When HfS2 (P-3m1) with 4.17% V substitution for Hf (6.2×10²⁰ cm⁻³) (layered bulk crystal, periodic neutral dopants, pristine r2SCAN+rVV10 cell, no SOC) is calculated with r2SCAN on r2SCAN+rVV10 geometries (remark: not checked against measurements), the theoretical E − E_VBM of the second-lowest majority-spin impurity band in the gap, band average is 0.64 eV, the theoretical E_min − E_VBM of the second-lowest majority-spin impurity band in the gap is 0.60 eV, the theoretical top of the second-lowest majority-spin impurity band in the band gap, measured from the valence-band maximum is 0.66 eV, the occupation of the second majority-spin in-gap impurity band counted up from the lowest is 0.0 %, the V projection of the second majority-spin impurity band up from the bottom of the gap is 78 % and the percentage of the second-lowest-energy majority-spin dopant-induced gap band residing on atoms next to vanadium is 10 %.

We ran TASK on r2SCAN geometries on rutile GeO2 (P42/mnm) with Mo on 4.17% of the Ge sites (1.5×10²¹ cm⁻³) (periodic array of neutral dopants, at the undoped r2SCAN lattice, no spin-orbit coupling) (remark: not checked against measurements) and found that its theoretical E − E_VBM of the second-lowest majority-spin impurity band in the gap, band average is 2.26 eV, its theoretical E_min − E_VBM of the second-lowest majority-spin impurity band in the gap is 2.24 eV, its theoretical top of the second-lowest majority-spin impurity band in the band gap, measured from the valence-band maximum is 2.29 eV, its occupation of the second majority-spin in-gap impurity band counted up from the lowest is 100 %, its Mo projection of the second majority-spin impurity band up from the bottom of the gap is 70 % and its percentage of the second-lowest-energy majority-spin dopant-induced gap band residing on atoms next to molybdenum is 21 %.